First-principles data

Compound	Case	Theory	Remark	log10 of the rate per vacant site in s⁻¹ for barrier crossing from the gas phase, 1 Torr and 25 °C	log10 of the rate per vacant site in s⁻¹ for barrier crossing from the gas phase, 1 Torr and 250 °C	log10 of the rate per vacant site in s⁻¹ for barrier crossing from the gas phase, 1 Torr and 600 °C	Common logarithm of the elementary-step rate constant in s⁻¹ at 25 °C, referenced to the adsorbed state	Common logarithm of the elementary-step rate constant in s⁻¹ at 250 °C, referenced to the adsorbed state
Si(111) covered by 1 ML H (one per top Si atom)	etch step (*Si)2SiF2 + H2O(g) → (*Si)SiF2(OH) + *SiH (H2O breaking the Si-Si back bond; once the site has reacted with 1 HF), lateral cell area of 1.15 nm²	transition-state theory on HSE06-D3(BJ)//r²SCAN+rVV10	r2SCAN+rVV10 missed its lab check on barriers	-14.7	-7.4	-3.4	-8.2	-0.1